DFT results

Compound, Case, Method, Remark, Result
"reaction SiCl2I(a) → SiCl2(a) + I(a) on PtSi(011), Si termination, b < a < c axis convention", -, optB88-vdW//rev-vdW-DF2, not checked against measurements, "reaction energy relative to isolated adsorbed species, without coadsorbate interactions -0.39 eV"
dissociation of adsorbed SiFCH3 into adsorbed SiCH3 and F on Ir(111), -, r2SCAN+rVV10//rev-vdW-DF2, not checked against measurements, "reaction energy relative to isolated adsorbed species, without coadsorbate interactions 1.02 eV"
Si22C22O33H66 model of organosilicate glass (SiCOH) with a methyl-to-silicon ratio of 1, "reaction Si-O + HCl → Si-Cl + H-O of one molecule with one Si-O bond, one typical bond, r = 1.63 Å, θ(Si–O–Si) = 145°, nearest neighbors of attacked Si: 3 O and 1 C, of leaving O: 2 Si", r2SCAN+rVV10, this method missed its lab check on reaction energies; the glass is a bond-switching model, overall reaction energy from the free gas molecule and guest-free glass to the product (negative if downhill) 0.08 eV
dissociation step *CHCCHCCCHCO → *CHCCHCCCH + *CO on the (10-11) facet of Ru, -, optB88-vdW//rev-vdW-DF2, not checked against measurements, "reaction energy relative to isolated adsorbed species, without coadsorbate interactions -0.37 eV"
cyclo[C(CHCH2)CHCHCHCHCH](ads) + O(ads) → cyclo[C(CHCH)CHCHCHCHCH](ads) + OH(ads) on Mo(110), -, RPBE//rev-vdW-DF2, not checked against measurements, "reaction energy relative to isolated adsorbed species, without coadsorbate interactions 0.89 eV"
"otherwise clean (001) surface of Si0.75Ge0.25, 2×1 reconstructed", "reaction Cl* + H* → HCl(g) (recombinative desorption) at neighbouring atoms of two dimers in one row (Si-Cl and Si-H), periodic surface cell, 2.41 nm²", rev-vdW-DF2//r2SCAN+rVV10, not checked against measurements; one random arrangement of the alloy, reaction energy to the separated products 2.43 eV
"Si0.5Ge0.5(100)-(2×1), with one H on each dimer atom", "etch step (*Si)Si(OH)3 + H2O(g) + H2O(g) → *SiH + H2O(g) + Si(OH)4(g) (H2O breaking the last Si-Si back bond, with a second H2O as the proton's relay; once the site has reacted with 2 H2O), at the Si that starts bonded to O at 1.63, O at 1.64, O at 1.65 and Si at 2.36 Å, whose 2.36 Å bond breaks, 1.22 nm² cell", RPBE//r2SCAN+rVV10, not checked against measurements; may include the relief of strain in an etched pit; one random arrangement of the alloy, net energy change from isolated reactants to isolated products -1.70 eV; reaction energy from separated reactants to adsorbed products -1.44 eV; ΔE_des for removal of both gas-phase products -0.26 eV
otherwise clean Si(001)-2×1 with an in-plane strain of +1.5%, "reaction SiH2* → SiH* + H* (decomposition of an adsorbed fragment; the group's H moves to a surface Si atom that is bonded to its site) bridging neighbouring atoms of two dimers in one row (Si and Si), periodic surface cell, 2.44 nm²", rev-vdW-DF2//r2SCAN+rVV10, not checked against measurements; a bare dimer is flat rather than buckled in some state; on this stretched face a flat dimer may be lower, "energy of reaction to the product, lowest-energy site found -0.57 eV"
amorphous TiO2 with 4.1 OH per 100 Å² of surface, "reaction [C5H7O2]* + HfCl4 → Cl* + [C5H7O2]HfCl3* at a full inhibitor layer of acetylacetone (enol) (bound by Hacac + OH* → C5H7O2* + H2O; 2.0 per nm²), simulation cell cross-section 1.46 nm²", optB88-vdW//r2SCAN+rVV10, not checked against measurements; one patch of a glass that a learned potential made, "reaction energy to the adsorbed products, relative to the separated reactants -1.08 eV"
reaction AlBr* + H* → Al* + HBr* on Al-terminated γ-TiAl(110), -, optB88-vdW//rev-vdW-DF2, this method puts whole depositions too far uphill, "reaction energy relative to isolated adsorbed species, without coadsorbate interactions 2.53 eV"
CH3CH(CH2)CH3 transfer from adsorbed Ru(CH3CH(CH2)CH3)Cl(CO)3 to the Al-terminated RuAl(100) surface to leave adsorbed RuCl(CO)3, -, optB88-vdW//rev-vdW-DF2, this method puts whole depositions too far uphill, "reaction energy relative to isolated adsorbed species, without coadsorbate interactions -0.72 eV"
reaction cyclo[CCCHCHCH]* → CHCHCHCC* on Al-terminated θ-CuAl2(001), -, RPBE//rev-vdW-DF2, not checked against measurements; the surface itself rearranges, "reaction energy relative to isolated adsorbed species, without coadsorbate interactions 0.97 eV"
amorphous HfO2 with 6.7 OH per nm², "reaction [C6H6N]* + HfCl4 → Cl* + [C6H6N]HfCl3 at a full inhibitor layer of aniline (bound by aniline + OH* → C6H6N* + H2O; 4.2 per nm²), less one molecule per cell,, 1.19 nm² cell", optB88-vdW//r2SCAN+rVV10, not checked against measurements; one patch of a glass that a learned potential made, E(separated products) − E(separated reactants) 0.30 eV
W(110) (clean surface), "reaction [C2H5O]* + Mo(NtBu)2(NMe2)2 → NMe2* + [C2H5O]Mo(NtBu)2(NMe2) (Mo(NtBu)2(NMe2)2 = bis(tert-butylimido)bis(dimethylamido)molybdenum) at a full inhibitor layer of ethanol (bound by EtOH → C2H5O* + ½ H2; 6.7 per nm²), simulation cell cross-section 1.48 nm²", optB88-vdW//r2SCAN+rVV10, not checked against measurements, "reaction energy to the adsorbed products, relative to the separated reactants 0.12 eV"
the reaction CH2CHCH* → CH2CCH* + H* on Cu(111), -, optB88-vdW//rev-vdW-DF2, not checked against measurements, "reaction energy relative to isolated adsorbed species, without coadsorbate interactions 0.42 eV"
reaction Ru(dmbd)(CO)* → Ru(dmbd)* + CO* on Ru/Si-terminated CsCl-type RuSi(110), "dmbd: 2,3-dimethylbutadiene", RPBE//rev-vdW-DF2, this method puts whole depositions too far uphill, "reaction energy relative to isolated adsorbed species, without coadsorbate interactions 0.12 eV"
α-cristobalite SiO2 cut along the (101) plane and hydroxylated to 4.9 Q³ Si–OH groups per nm², "etch step (*O)2HfF2 + H2O(g) → (*O)HfF2(OH) + *OH (H2O breaking the Hf-O back bond; once the site has reacted with 1 HF; Hf in place of the reacting Si atom; the site also has a dative bond to *OH), supercell cross-section 1.63 nm²", rev-vdW-DF2//r2SCAN+rVV10, not checked against measurements; other bonds change too, ΔEr for the best of the sites examined (separated reactants to product) -0.27 eV
ligand-dissociation step Rh(cyclo[CCHCHCHCH])(CO)2* ⟶ Rh(CO)2* + cyclo[CCHCHCHCH]* at the Rh(211) surface, -, rev-vdW-DF2, this method puts whole depositions too far uphill, "reaction energy relative to isolated adsorbed species, without coadsorbate interactions -0.17 eV"
"H atom transfer from adsorbed TaH(CH3)3Cl to the Al-terminated Al3Ta(110) surface, leaving Ta(CH3)3Cl*", -, rev-vdW-DF2, this method puts whole depositions too far uphill, "reaction energy relative to isolated adsorbed species, without coadsorbate interactions 0.20 eV"
reaction CHCHCCHCH* → CHCHC* + C2H2* on Ni-terminated δ-Ni2Si(100) (axes b < a < c), -, rev-vdW-DF2, not checked against measurements, "reaction energy relative to isolated adsorbed species, without coadsorbate interactions 0.44 eV"
decomposition of adsorbed CH2OH to adsorbed HCHO and adsorbed H on the silicon-terminated (10-11) face of hexagonal MoSi2, -, optB88-vdW//rev-vdW-DF2, not checked against measurements; the surface itself rearranges, "reaction energy relative to isolated adsorbed species, without coadsorbate interactions -0.82 eV"
conversion of surface-bound AlH(N(CH3)3) to surface-bound Al(N(CH3)3) plus one H adatom on the aluminum/cobalt-terminated (110) face of CoAl, -, r2SCAN+rVV10//rev-vdW-DF2, this method puts whole depositions too far uphill; the slab's lower magnetic state isn't used, "reaction energy relative to isolated adsorbed species, without coadsorbate interactions -0.23 eV"
CH2OH(a) → CHOH(a) + H(a) on CoSi(100)-Co/Si, -, RPBE//rev-vdW-DF2, not checked against measurements, "reaction energy relative to isolated adsorbed species, without coadsorbate interactions 0.32 eV"
CH3CH(CH3)NCHCHNC(CH)CH3(a) → CH3C(CH)NCHCHNC(CH3)CH3(a) + H(a) on NiAl(110)-Al/Ni, -, optB88-vdW//rev-vdW-DF2, not checked against measurements, "reaction energy relative to isolated adsorbed species, without coadsorbate interactions 0.36 eV"
"monoclinic ZrO2(-111), hydroxylated (4.5 bridging OH per nm²)", "reaction Ru(tmm)(CO)3 → Ru(tmm)(CO)2* + CO (Ru(tmm)(CO)3 = tricarbonyl(trimethylenemethane)ruthenium), simulation cell cross-section 1.33 nm²", ωB97M-V//r2SCAN+rVV10, not checked against measurements, "reaction energy to the adsorbed products, relative to the separated reactants 0.19 eV; E(separated products) − E(separated reactants) 0.23 eV; by-product desorption energy 0.05 eV"
reaction cyclo[CH(SiCl2)CHCHCHCH]* → (Cp)* + SiCl2* on Si-terminated ZrSi2(021) (axes c < a < b), -, RPBE//rev-vdW-DF2, not checked against measurements, "reaction energy relative to isolated adsorbed species, without coadsorbate interactions -0.55 eV"
"NH2/NH-terminated amorphous Si3N4 (4.3 NH2/nm², 4.3 NH/nm²)", "reaction NH2* + Hacac → acac* + NH3 (Hacac = acetylacetone (enol)), simulation cell cross-section 1.16 nm²", HSE06-D3(BJ)//r2SCAN+rVV10, not checked against measurements; its edge-sharing tetrahedra may be unusually reactive; one patch of a glass that a learned potential made; the slab has a lower form, E(separated products) − E(separated reactants) -0.50 eV
"amorphous WO3 with an OH density of 4.1 nm⁻², as a model of native W oxide", "reaction RuO4 → RuO4 (which only trades O with the surface, and is left with no bond to it), simulation cell cross-section 1.46 nm²", HSE06-D3(BJ)//r2SCAN+rVV10, "not checked against measurements; a product has no bond to the surface, and might desorb; one patch of a glass that a learned potential made", "reaction energy to the adsorbed products, relative to the separated reactants -0.62 eV"
"F atom transfer from adsorbed SiHF3 to the Si-terminated Mo3Si(110) surface, leaving SiHF2*", -, RPBE//rev-vdW-DF2, not checked against measurements, "reaction energy relative to isolated adsorbed species, without coadsorbate interactions -0.13 eV"
"AlN(0001) fully covered by NH2 and NH3 in a 3:1 ratio, one per top Al site", "reaction N-H* + Hf(MeCp)2Me(OMe) → N-Hf(MeCp)2Me* + MeOH (with that N pulled off the surface, so that the unit has no bond to the surface; Hf(MeCp)2Me(OMe) = methoxo(methyl)bis(methylcyclopentadienyl)hafnium), simulation cell cross-section 1.00 nm²", ωB97M-V//r2SCAN+rVV10, "not checked against measurements; a product has no bond to the surface, and might desorb; the polar slab has an unscreened field", "reaction energy to the adsorbed products, relative to the separated reactants 1.04 eV; E(separated products) − E(separated reactants) 1.56 eV; by-product desorption energy 0.53 eV"
reaction Ta(NH3)Cp(CO)* → Ta(NH2)Cp(CO)* + H* on N-terminated ε-TaN(10-11), -, r2SCAN+rVV10//rev-vdW-DF2, this method puts whole depositions too far uphill, "reaction energy relative to isolated adsorbed species, without coadsorbate interactions -1.56 eV"
"NiSi(010) surface step CH3CHC(ad) → CH2CHC(ad) + H(ad) (Ni/Si-terminated, cell edges b < a < c)", -, r2SCAN+rVV10//rev-vdW-DF2, not checked against measurements, "reaction energy relative to isolated adsorbed species, without coadsorbate interactions -0.41 eV"